{"compound": "P substituting for Ni at the Σ9 (221)[1-10] symmetric tilt grain boundary in CsCl-type NiAl", "system": "1.35 solute atoms per nm²", "method": "RPBE", "remark": "not checked against measurements; a lower structure may exist", "segregation energy from the same sort of site in bulk NiAl (negative if bound) (most stable site) [eV]": -1.46}